First-principles data

Within transition-state theory on r²SCAN+rVV10, the reaction Ru(tmm)(CO)3 → Ru(CO)3* + tmm* (Ru(tmm)(CO)3 = tricarbonyl(trimethylenemethane)ruthenium) at a full inhibitor layer of 1-octanethiol (bound by OctSH → C8H17S* + ½ H2; 6.1 per nm²), less one molecule per cell, on Cu (111), bare (1.48 nm² slab cell, gas phase at 10 Pa) (remark: not checked against measurements; from a constrained structure, not a true saddle; the inhibitors move aside, over an unknown barrier; with estimated vibrations) is found to have a log10(ν / s⁻¹) of the reaction out of the adsorbed state at 250 °C of 13.3 and a log10 of the surface reaction rate constant relative to the adsorbed state, k in s⁻¹, T = 250 °C of -18.4. Within transition-state theory on r²SCAN+rVV10, the reaction [C5H14NSi]* + Ru(EtCp)2 → EtCp* + [C5H14NSi]Ru(EtCp)* (Ru(EtCp)2 = bis(ethylcyclopentadienyl)ruthenium) at a full inhibitor layer of (dimethylamino)trimethylsilane (bound by SiMe3(NMe2) → SiC5H14N* + ½ H2; 2.0 per nm²) on W (110), bare (1.48 nm² slab cell, gas phase at 10 Pa) (remark: not checked against measurements; from a constrained structure, not a true saddle; with estimated vibrations) is found to have a log10(ν / s⁻¹) of the reaction out of the adsorbed state at 250 °C of 12.6 and a log10 of the surface reaction rate constant relative to the adsorbed state, k in s⁻¹, T = 250 °C of -36.5. The reaction [C4H9S]* + SiH3(NiPr2) → NiPr2* + [C4H9S]SiH3 (SiH3(NiPr2) = (diisopropylamino)silane) at a full inhibitor layer of butanethiol (bound by BuSH → C4H9S* + ½ H2; 5.7 per nm²), less one molecule per cell, on bare Ru(0001) (1.57 nm² cell, gas at 10 Pa) was studied in transition-state theory on r²SCAN+rVV10 (remark: not checked against measurements; from a constrained structure, not a true saddle; with estimated vibrations), where its log10(ν / s⁻¹) of the reaction out of the adsorbed state at 250 °C equals 12.7 and its log10 of the surface reaction rate constant relative to the adsorbed state, k in s⁻¹, T = 250 °C equals -20.6. The reaction [C6H6N]* + MoO2Cl2 → Cl* + [C6H6N]MoO2Cl at a full inhibitor layer of aniline (bound by aniline + OH* → C6H6N* + H2O; 3.9 per nm²), less one molecule per cell, on OH-terminated amorphous Ta₂O₅ (4.7 OH nm⁻²) (1.27 nm² slab cell, gas phase at 10 Pa) was studied in transition-state theory on r²SCAN+rVV10 (remark: not checked against measurements; one patch of a glass that a learned potential made; the slab has a lower form; with estimated vibrations), where its log10(ν / s⁻¹) of the reaction out of the adsorbed state at 400 °C equals 12.7 and its log10 of the surface reaction rate constant relative to the adsorbed state, k in s⁻¹, T = 400 °C equals 7.5. The reaction Hf(NMe2)4 → HfC8H24N4(H)* (in which the surface's O-H bond parts, with what it took from the surface in brackets; Hf(NMe2)4 = tetrakis(dimethylamido)hafnium) at a full inhibitor layer of chlorotrimethylsilane (bound by SiMe3Cl + H* → SiC3H9* + HCl; 2.5 per nm²), less one molecule per cell, on amorphous HfO2 with 6.7 OH per nm² (1.19 nm² cell, gas at 10 Pa) was studied in transition-state theory on r²SCAN+rVV10 (remark: not checked against measurements; one patch of a glass that a learned potential made; with estimated vibrations), where its log10(ν / s⁻¹) of the reaction out of the adsorbed state at 250 °C equals 9.9 and its log10 of the surface reaction rate constant relative to the adsorbed state, k in s⁻¹, T = 250 °C equals 8.1. The reaction O-H* + Mo(PhEt)2 → O-Mo(PhEt)(PhEt·H)* (Mo(PhEt)2 = bis(ethylbenzene)molybdenum) at a full inhibitor layer of aniline (bound by aniline + OH* → C6H6N* + H2O; 4.5 per nm²) on OH-terminated amorphous Al₂O₃ (7.2 OH nm⁻²) (1.11 nm² slab cell, gas phase at 10 Pa) was studied in transition-state theory on r²SCAN+rVV10 (remark: not checked against measurements; a structure isn't fully relaxed; a surface atom is drawn up, over an unknown barrier; crowded by its periodic images; from a constrained structure, not a true saddle; one patch of a glass that a learned potential made; the slab has a lower form; with estimated vibrations), where its log10(ν / s⁻¹) of the reaction out of the adsorbed state at 250 °C equals 12.2 and its log10 of the surface reaction rate constant relative to the adsorbed state, k in s⁻¹, T = 250 °C equals -79.0. Within transition-state theory on r²SCAN+rVV10, the reaction N-H* + Ru(EtCp)2 → N-Ru(EtCp)* + EtCpH (Ru(EtCp)2 = bis(ethylcyclopentadienyl)ruthenium) at a full inhibitor layer of pivalic acid (bound by tBuCOOH + NH2* → C5H9O2* + NH3; 3.4 per nm²) on amorphous Si3N4 with 4.3 NH2 and 4.3 NH per nm² (1.16 nm² cell, gas at 10 Pa) (remark: not checked against measurements; a structure isn't fully relaxed; from a constrained structure, not a true saddle; its edge-sharing tetrahedra may be unusually reactive; one patch of a glass that a learned potential made; the slab has a lower form; with estimated vibrations) is found to have a log10(ν / s⁻¹) of the reaction out of the adsorbed state at 250 °C of 12.9 and a log10 of the surface reaction rate constant relative to the adsorbed state, k in s⁻¹, T = 250 °C of -80.7. Within transition-state theory on r²SCAN+rVV10, the reaction O-[C8H11O2Si]* + MoO2Cl2 → O-MoOCl2(O[C8H11O2Si])* at a full inhibitor layer of trimethoxy(phenyl)silane (bound by SiPh(OMe)3 + H* → SiC8H11O2* + CH4O; 2.1 per nm²) on OH-terminated amorphous SiO₂ (4.1 OH nm⁻²) (1.45 nm² slab cell, gas phase at 10 Pa) (remark: not checked against measurements; one patch of a glass that a learned potential made; the slab has a lower form; with estimated vibrations) is found to have a log10(ν / s⁻¹) of the reaction out of the adsorbed state at 400 °C of 13.2 and a log10 of the surface reaction rate constant relative to the adsorbed state, k in s⁻¹, T = 400 °C of 2.5.